We ran DFT (r2SCAN) on ZrTi3S8 [R-3m] (at 3 GPa) and found that its calculated Eg is 0.00 eV.